Compound, Symmetry, System, Theory, Remark, Result
HfO2, Pca21, "interstitial H, charge 0, spin 1/2, about C1 symmetry, nucleus: O with 1 H at 1.05 Å and 3 Hf at 2.12 to 2.32 Å, 1.05 Å from the atom with the most spin", r2SCAN on HSE06 geometries, this charge is never the stable one; the electron may be partly the host's own; in a test radical the isotropic part was over 25% off the all-electron value, ¹⁷O Fermi contact term -116 MHz; ¹⁷O dipolar hyperfine coupling T (A∥ = a_iso + 2T) -16.9 MHz
gaseous SnClBr2, -, name: dibromochlorotin, binary-encounter-Bethe (BEB) theory on Hartree-Fock orbitals with an ωB97M-V threshold, not checked against measurements, maximum of the total ionization cross section σ_ion(E) for electron collisions 14.2 Å²; energy of the electron-impact ionisation cross-section maximum 62 eV
amorphous In-Ga-Zn oxide (In:Ga:Zn = 3:1:2), -, "In atom (neighbours O at 2.11, 2.13, 2.30, 2.32 and 2.33 Å; H at 1.82 Å; nearest metal Zn at 3.03 Å; 1.82 Å from the defect) at an O vacancy holding two H (charge 0; as two H on metals; the missing O was bonded to 4 In; nearest metals In at 1.9 Å, In at 2.2 Å, In at 2.4 Å, In at 2.4 Å and Ga at 3.4 Å)", HSE06 ΔSCF on r2SCAN geometries, not checked against measurements; a learned potential made the glass, In 3d XPS binding energy shift vs. the mean over In atoms in the defect-free film 0.22 eV
the aqueous cleavage of the Si-O bond of Si(OSiH3)(OH)2-OSiH3 (a cluster model of SiO2) by HF, -, "1 further explicit water, etchant at 1 mol/L, associative path", PBE0-D3(BJ)/SMD//B3LYP-D4, "this method missed its lab check; in ωB97M-V/SMD it lies below a neighboring minimum, so is no barrier from that side", Gibbs free energy change from the isolated reactants to transition state 3 (silicon–oxygen bond scission) at 25 °C 42.6 kJ mol⁻¹
F/α-cristobalite SiO2(101) at a coverage of 4.9 nm⁻², -, "etch step (*O)2SiF2 + HF(g) + HF(g) → (*O)SiF3 + *OH + HF(g) (HF breaking the Si-O back bond, with a second HF as the proton's relay; once the site has reacted with 1 HF), lateral cell size: 1.63 nm²", RPBE//r2SCAN+rVV10, not checked against measurements, coadsorption energy E_coads of both reactant molecules (negative = bound) -0.13 eV; ΣE(isolated products) − ΣE(isolated reactants) 0.14 eV; overall reaction energy at the best site identified (reactants and products both separated) -0.29 eV; reaction energy from separated reactants to adsorbed products 0.13 eV
2H-molybdenum disulfide, -, point defect N_i, HSE, a lower state may be missing; this method missed its lab check, highest stable charge q 0.00 e; q_min (lowest stable charge state) -1 e
reaction N2H4* → 2 NH2* on Mo(110) precovered with 1.7 PhEt per nm², -, "1.75 nm² cell, PhEt: ethylbenzene", rev-vdW-DF2, not checked against measurements; the search may have missed a lower arrangement of the layer, reaction energy at infinite separation of the adsorbed species -2.83 eV
the gas-phase dissociative electron attachment e⁻ + TiCl3(OSiMe3) → TiCl2(OSiMe3) + Cl⁻, -, -, ωB97M-V//ωB97X-D3(BJ), not checked against measurements, thermochemical onset at 0 K 0.22 eV
CH2CCH2* on Co(0001), -, -, RPBE//rev-vdW-DF2, the same calculation in rev-vdW-DF2 missed its lab check; the program warned about an electronic state, "surface binding energy of the adsorbate, E_b (negative if bound) -0.64 eV; formation energy relative to CH4(g) and H2(g) 4.21 eV"
electron-impact fragmentation of Ni(C2H4)(CO)2 gas into the anion Ni(CO)2⁻ and the cation C2H4⁺, -, -, ωB97M-V//ωB97X-D3(BJ), not checked against measurements; the double hybrid and the other functionals disagree, thermochemical onset at 0 K 11.13 eV
gas-phase ion-pair formation e⁻ + HfCp2(OH)2 → HfCp2(OH)⁺ + OH⁻ + e⁻, -, -, PBE0-D3(BJ)//ωB97X-D3(BJ), not checked against measurements, thermochemical onset at 0 K 8.58 eV
amorphous In-Ga-Zn oxide (In:Ga:Zn = 5:1:6), -, "O atom (neighbours Ga at 1.84 Å (which has 4 O), In at 2.21 Å (6 O), In at 2.36 Å (5 O)), defect-free, quenched sample 3", r2SCAN ΔSCF, not checked against measurements; a learned potential made the glass, O 1s XPS binding energy shift vs. the mean over O atoms in the defect-free film -0.05 eV
cleavage of the BH3–NH3 bond in gas-phase BH3(NH3), -, -, ωB97M-V//ωB97X-D3(BJ), not checked against measurements, bond dissociation energy D_0 1.14 eV
wurtzite zinc oxide, P6_3mc, "point defect Ru_Zn, charge +3, spin 1/2, about Cs symmetry, nucleus: O with 1 Ru at 1.77 Å and 2 Zn at 2.17 Å, 1.77 Å from the atom with the most spin", r2SCAN on HSE06 geometries, -, local spin population from Voronoi analysis 0.152 electrons
solid Ga2(mmp)2Cl4, -, "molecular crystal, space group P21/c, 2 formula units per primitive cell", rev-vdW-DF2, "this method missed its lab check on differences between like compounds; melting and decomposition are ignored; this method overstates metal-organics' vapor pressures, on average over tenfold; this functional's sublimation energies depend on the pseudopotentials", log10 vapour pressure (Pa) at 25 °C -6.6; log10 vapour pressure (Pa) at 150 °C 0.6; log10 vapour pressure (Pa) at 200 °C 2.4; log10 vapour pressure (Pa) at 250 °C 3.8; temperature at which the vapour pressure of the solid reaches 1 Torr 466 K
gaseous WF⁻, -, anion of: tungsten monofluoride, ωB97M-V//ωB97X-D3(BJ), -, multiplicity of the electronic ground state 5
surface reaction MoO(NH2)Cl(ads) → MoO(HCl)(NH)(ads) on Mo/N-terminated β-Mo2N(001), -, -, RPBE//rev-vdW-DF2, this method puts whole depositions too far uphill, reaction energy at infinite separation of the adsorbed species 1.59 eV
sublimation 1/2 Ga2(dmae)2Cl4(s) → GaC4Cl2H10NO(g), -, P21/c molecular crystal with 2 formula units in the primitive unit cell, rev-vdW-DF2, this method missed its lab check on differences between like compounds, ZPE correction to the sublimation energy -4.8 kJ mol⁻¹
amorphous In-Ga-Zn-O (In:Ga:Zn = 4:2:3), -, "In atom (bonded to 5 O and 1 H; to 5 O without the defect; 1.92 Å from the defect) at interstitial H (charge -1; as H on metal; nearest metals Zn at 1.6 Å, In at 1.9 Å, In at 2.4 Å, In at 3.1 Å and In at 3.2 Å)", HSE06 on r2SCAN geometries, "such values missed their lab check, which had only other elements; a learned potential made the glass; usually not the lowest form at this charge; includes a lasting rearrangement of the glass", ¹¹⁵In quadrupole coupling C_Q (eQV_zz/h) -62 MHz
diamond cubic Si, Fd-3m, "interstitial Ga, charge +1, atom: Si with 4 Si at 2.35 to 2.43 Å and 1 Ga at 2.49 Å, 2.5 Å from the defect", HSE06 ΔSCF on r2SCAN geometries, such values missed their lab check; one k-point can split like atoms by about 0.3 eV; the frozen core may make Si's shifts 10 to 20% too large, binding-energy shift of the Si 2p photoemission peak from its position in the defect-free material 0.63 eV
gaseous SnCl2(NH2), -, name: amidodichlorotin, ωB97M-V//ωB97X-D3(BJ), not checked against measurements, vertical ionization energy 8.91 eV; adiabatic IE 8.00 eV; vertical electron affinity EA_v 2.58 eV; adiabatic electron affinity E_ea 3.41 eV; vertical photodetachment energy of the anion 4.10 eV
HfSiO4, I41/amd, Sb on Si's site, r2SCAN with HSE06 band edges, a charge may not be stable; this method missed its lab check on levels, ZPL position for hole capture by a center of charge 0 3.76 eV; Franck-Condon shift d_FC for capture of a hole by a center of charge 0 1.57 eV; average vibrational quantum for hole capture by a center of charge 0 54 meV; lower limit of the Huang-Rhys parameter for hole capture at q = 0 29.1; classical hole capture barrier (q = 0) 0.75 eV; photoluminescence linewidth at 300 K for recombination of a valence-band hole with the defect in charge state 0 0.78 eV
wurtzite CoO(0001) with 5.7 bridging OH per nm² (a model of cobalt's native oxide), -, "inhibitor layer of butanethiol (bound by BuSH + OH* → C4H9S* + H2O), 1.40 nm² cell, 0.7 molecules per nm²", r2SCAN+rVV10, -, "surface coverage θ from the molecules' van der Waals radii 0.24; largest opening diameter 7.8 Å; average layer height above the surface, taken at the molecules' uppermost atoms 3.6 Å"
organosilica glass (SiCOH) with equimolar CH3 and Si (model composition Si22C22O33H66), -, "reaction Si-CH3 + HF → Si-F + CH4 of one molecule with one Si-CH3 bond, pre-reactive complex, single site picked for low TS energy, d(Si–C) = 1.85 Å, attacked Si coordination 2 O + 2 C, leaving C coordination 3 H + 1 Si, angles to the bond at C = 111°, 111°, 113°", r2SCAN+rVV10, the glass is a bond-switching model, net Bader charge of the silicon atom under attack 3.04 e; atoms-in-molecules (AIM) net charge of the leaving carbon -0.73 e; Bader charge of the fluorine from the molecule -0.80 e; net atomic charge of the transferred H from Bader analysis 0.75 e